formula & space group & case & method & remark & result \\
\hline
amorphous HfO2 on amorphous SiO2 & - & Hf atom (bonded to 1 H at 2.03 Å and 6 O at 2.05 to 2.19 Å; bonded to the added H; 3.5 Å into the amorphous HfO2 from the interface) at interstitial H (charge -1; 5.2 Å into the amorphous HfO2 from the interface) in a stack & HSE06 ΔSCF & atoms' shifts narrowly missed their lab check; one small model of the interface; includes a wider rearrangement of the stack; the frozen core made Hf's shifts 21% too large in test molecules & core-level Hf 4f binding-energy shift (relative to the mean line inside the amorphous HfO2 without the defect) -0.44 eV \\
reaction Ni(CH2CHCH2)(Cp)* → Ni(CH2CHCH2)* + (Cp)* on Ni/Si-terminated NiSi(111) precovered with 4.3 I per nm² & - & surface cell area 1.16 nm² & r2SCAN+rVV10//rev-vdW-DF2 & the same calculation in rev-vdW-DF2 missed its lab check on clean surfaces' barriers; the layer rearranges into a higher form than its reference, and a lower one may exist; the clean surface was searched harder than the layer; DFT didn't follow the whole path; it binds differently on the clean surface; the clean surface's value is doubtful & energy of the transition state less that on the clean surface, both relative to the gas 1.52 eV \\
Al$_{3}$Ni$_{2}$ & P$\bar{3}$m1 & vacancy-mediated sodium diffusion, substitutional on the Al site, paired with V_Al & r²SCAN & not checked against measurements; the host rearranges differently round the pair and the lone vacancy & solute-vacancy binding energy (positive if they attract) 1.43 eV \\
splitting of Si(CH$_{3}$)F$_{2}$–OSiH$_{3}$ (a cluster mimicking low-k organosilica) at the Si–O bond by HF and H$_{3}$O⁺ acting together in water & - & explicit solvation by 3 extra waters, 1 molar etchant in preassociated form, associative channel & PBE0-D3(BJ)/SMD//B3LYP-D4 & this method missed its lab check; the change with temperature is unreliable & log10 of the Eyring rate per bond in s⁻¹ (80 °C, 1 mol/L of preassociated etchant) 0.8 \\
isolated W adatom on Al(111) under 3% biaxial tensile strain & - & - & PBEsol & the same calculation in r2SCAN+rVV10 missed its lab check on metal adatoms; functionals disagree on its spin & adsorption energy from the free atom (negative if bound) -5.326 eV \\
amorphous In-Ga-Zn-O (In:Ga:Zn = 2:3:1) & - & Ga atom (bonded to 5 O; 3.91 Å from the defect) at an O vacancy with one H 2.0 Å away (charge -1; as H on metal; the missing O was bonded to 1 In and 2 Ga; the metals nearest to the vacant site are In at 1.5 Å, Ga at 2.0 Å, Ga at 2.6 Å, Zn at 3.3 Å and Ga at 3.4 Å) & r²SCAN & not checked against measurements; a learned potential made the glass; it may ionize in a larger cell; metals trap two of the electrons, and in HSE06 such forms are almost never as stable as charge +1; without the cell's charged background, about 0.2 eV higher per unit of positive charge; with the core hole its sign may differ & initial-state Ga 1s binding-energy shift (relative to its element's mean in the defect-free film) -0.30 eV; initial-state Ga 1s binding-energy shift (relative to the same atom without the defect) 0.02 eV \\
the reaction AlI2* → AlI* + I* on Al/Cu-terminated η2-CuAl(001) (axes b < c < a) & - & - & harmonic transition-state theory on RPBE//rev-vdW-DF2 & - & log10 of the forward rate constant in s⁻¹ (200 °C) 10.8; log10 of the forward rate constant in s⁻¹ (300 °C) 11.1; log10 of the forward rate constant in s⁻¹ (400 °C) 11.3; log10 of the backward rate constant in s⁻¹ (300 °C, per site at unit coverages) 9.8 \\
freestanding (0001)-oriented film of wurtzite AlN (P63mc, 6 cation layers thick) & - & 2×2 cell, with 1 × (Cl⁻ added on the positive face and H⁺ added on the negative face) per 33 Å² cell, faces named by its polarization as cut & r2SCAN+rVV10 & not checked against measurements; the film left that phase as it relaxed, and what it became depends on the search & mean cation Bader charge in cation layer 1 (counted from the polarization's positive face) 2.40 e; mean cation Bader charge in cation layer 2 (counted from the polarization's positive face) 2.42 e; mean cation Bader charge in cation layer 3 (counted from the polarization's positive face) 2.42 e; mean cation Bader charge in cation layer 4 (counted from the polarization's positive face) 2.42 e; mean cation Bader charge in cation layer 5 (counted from the polarization's positive face) 2.42 e; mean cation Bader charge in cation layer 6 (counted from the polarization's positive face) 2.40 e \\
hydroxylated h-La$_{2}$O$_{3}$(0001) with 10.0 OH nm⁻² & - & Xe atom (no bond to the surface) of reacted XeF2 (split into Xe (with no bond to the surface) and 2 × F (on La)), adsorbed at an areal density of 0.83/nm² & r2SCAN on r2SCAN+rVV10 geometries & one of several forms of this termination; the surface is metastable, as it has a lower form; other products may be lower; a little less sure, as it converged slowly & Bader charge of Xe (with the core hole, counting its charge) 0.96 e; adsorbate's gain of Bader electrons with the core hole (which overstates the charge transfer) 0.08 \\
amorphous In-Zn oxide (In:Zn = 1:5) & - & Zn atom (bonded to 4 O; 2.41 Å from the defect) at interstitial H (charge -1; as a hydroxyl; nearest metals Zn at 2.4 Å, Zn at 2.4 Å, Zn at 2.5 Å, Zn at 2.6 Å and Zn at 2.6 Å) & r²SCAN & such values missed their lab check; a learned potential made the glass; it may ionize in a larger cell; metals trap two of the electrons, and in HSE06 such forms are almost never as stable as charge +1; includes a lasting rearrangement of the glass & quadrupole coupling C_Q of ⁶⁷Zn -25.1 MHz; field-gradient asymmetry η 0.88 \\
F-43m phase of BAs with C-for-As substitution at 6.25% of the As positions (doping level 2.3×10²¹ cm⁻³) & - & periodic dopants in charge state q = 0, undoped lattice parameters from r2SCAN, w/o SOC & TASK on r2SCAN geometries & not checked against measurements & shift of the valence band edge on doping (aligned at the host's cores) 0.104 eV; spectral weight kept by the valence band edge 95 %; share of the valence band edge on C 3.7 %; shift of the conduction band edge on doping (aligned at the host's cores) 0.116 eV; spectral weight kept by the conduction band edge 98 %; share of the conduction band edge on C 0.6 % \\
monoclinic HfO$_{2}$ & - & complex of an yttrium substitutional on hafnium and a zirconium substitutional on hafnium, charge +1, spin 1, about C1 symmetry, nucleus: Hf with 7 O at 2.06 to 2.18 Å, 2.17 Å from the atom with the most spin & HSE06 & the isotropic part lacks core polarization & principal ¹⁷⁷Hf hyperfine value (smallest in size) -8.16 MHz; principal ¹⁷⁷Hf hyperfine value (middle in size) -8.80 MHz; principal ¹⁷⁷Hf hyperfine value (largest in size) -9.49 MHz \\
gaseous WO2(NMe2)2 & - & name: bis(dimethylamido)dioxotungsten & G0W0@ωB97X-D3(BJ)//ωB97X-D3(BJ) & not checked against measurements & binding energy of occupied level 7 (counted from the highest, with levels of like energy grouped) 12.5 eV; binding energy of occupied level 8 (counted from the highest, with levels of like energy grouped) 12.8 eV; binding energy of occupied level 9 (counted from the highest, with levels of like energy grouped) 13.1 eV; binding energy of occupied level 10 (counted from the highest, with levels of like energy grouped) 13.6 eV; binding energy of occupied level 11 (counted from the highest, with levels of like energy grouped) 13.6 eV; binding energy of occupied level 12 (counted from the highest, with levels of like energy grouped) 14.4 eV \\
gaseous SeI4 & - & name: selenium tetraiodide & binary-encounter-Bethe (BEB) theory on G0W0 levels//ωB97X-D3(BJ) & not checked against measurements & electron energy at the peak of the ionization cross section 52 eV \\
vacancy on the Si site near the interface of SiO$_{2}$ on the polar faces of 4H-polytype SiC, model 4 & - & site bound to 4 C in 4H-SiC, 1.3 Å from interface 2, where its (000$\bar{1}$) carbon face meets SiO$_{2}$ & r²SCAN & one site in one model; the defect moves or rebonds away from this site; includes a wider rearrangement of the stack; its rebonding leaves an atom further out short of a bond; not converged with the cell's size; the same calculation in HSE06 missed its lab check & effective correlation energy U (charge +1) 1.43 eV; effective correlation energy U (charge 0) -0.33 eV \\
NTa & P$\bar{6}$m2 & vacancy-mediated palladium diffusion, substitutional on the N site, paired with V_N & RPBE on r2SCAN geometries & the same calculation in r2SCAN missed its lab check & activation energy of diffusion at a fixed vacancy concentration 2.67 eV \\
4H-CSi & - & complex of a nitrogen substitutional on carbon and a phosphorus substitutional on carbon, energetically preferred configuration in each charge state & DD-r2SCAN & not checked against measurements & relaxation volume (charge +1, Fermi level at the valence band top) 9.5 Å³; relaxation volume (charge +1, Fermi level at the conduction band bottom) 10.0 Å³; slope of the formation energy with tensile biaxial strain in the (001) plane (charge +1, Fermi level at the valence band top) -280 meV/%; slope of the formation energy with tensile strain under uniaxial stress along [100] (charge +1, Fermi level at the valence band top, minimum over orientations) -122 meV/%; slope of the formation energy with tensile strain under uniaxial stress along [100] (charge +1, Fermi level at the valence band top, maximum over orientations) -93 meV/% \\
H$_{2}$O* + F* → HF* + OH* over Mo(321) at an F precoverage of 10.8 per nm² & - & surface cell area 1.11 nm² & harmonic transition-state theory on RPBE//rev-vdW-DF2 & - & log10 of the forward rate constant in s⁻¹ (200 °C, per site at unit coverages) 8.4; log10 of the forward rate constant in s⁻¹ (300 °C, per site at unit coverages) 8.9; log10 of the forward rate constant in s⁻¹ (400 °C, per site at unit coverages) 9.2; log10 of the backward rate constant in s⁻¹ (300 °C, per site at unit coverages) 7.5 \\
otherwise H-saturated Ge(001)(2×1) & - & reaction SiHCl3(g) → SiHCl2* + Cl* (dissociative adsorption; SiHCl2 goes to the Ge atom and Cl to the B atom) at the two atoms of one dimer (bare Ge and bare B), 2.56 nm² surface cell & r2SCAN+rVV10 & not checked against measurements & adsorption energy before reaction (negative if bound) -0.38 eV; reaction energy (from the separated reactants to the product, at the best site found) -1.58 eV \\
Ru & P6$_{3}$/mmc & atomic iodine adsorbed on the (0001) surface, hcp-site I halfway across the terrace, with 3 I–Ru bonds to terrace atoms, one I for every 8.1 Å of step, close-packed, square-faceted A step on unreconstructed vicinal (01$\bar{1}$9) with alternating A and B steps an average of 10.5 Å apart & RPBE on rescaled PBEsol geometries & not checked against measurements & energy relative to its best terrace site 0.07 eV \\
amorphous In-Ga-Zn-O (In:Ga:Zn = 3:2:1) & - & O atom (bonded to 3 Ga; 3.37 Å from the defect) at interstitial H (charge +1; as a hydroxyl; nearest metals Ga at 2.3 Å, Zn at 2.5 Å, Ga at 2.7 Å, In at 2.7 Å and Ga at 3.0 Å) & r²SCAN & not checked against measurements; a learned potential made the glass; without the cell's charged background, about 0.2 eV higher per unit of positive charge; with the core hole its sign may differ & initial-state O 1s binding-energy shift (relative to its element's mean in the defect-free film) 0.69 eV; initial-state O 1s binding-energy shift (relative to the same atom without the defect) 0.01 eV \\
Ag & Fm-3m & in shear on (110) along [001], other stresses relaxed & r²SCAN & not checked against measurements; in r2SCAN an instability sets in before the peak & engineering shear strain at the peak stress 23 % \\
F/ZrN(100) with 19.1 F atoms nm⁻² adsorbed on the originally clean surface & - & removal of one surface atom as NF3(g), 0.84 nm² surface cell & rev-vdW-DF2//r2SCAN+rVV10 & not checked against measurements; a rebuilt layer, which a real surface needn't reach; an upper bound; the slab may be too thin & removal energy (at the easiest site found, with any ligands taken from the surface) 9.80 eV \\
clean GaAs(110) & - & reaction GeH4(g) → GeH3* + H* (dissociative adsorption; GeH3 goes to the Ga atom and H to the As atom) at two bonded surface atoms (bare Ga and bare As), 1.35 nm² cell & ωB97M-V//r2SCAN+rVV10 & not checked against measurements & adsorption energy before reaction (negative if bound) -0.39 eV; reaction energy (from the separated reactants to the product) -0.10 eV; reaction energy (from the separated reactants to the product, at the best site found) -0.80 eV \\